Within HSE06 on r2SCAN geometries, an O atom (bonded to 1 In and 2 Ga at 1.81 to 2.13 Å) in InGaZnO₄ (amorphous, quench rate = 270 K/ps) (defect-free, quenched sample 4) (remark: such values missed their lab check; a learned potential made the glass) is found to have a quadrupole coupling C_Q of ¹⁷O of 4.57 MHz.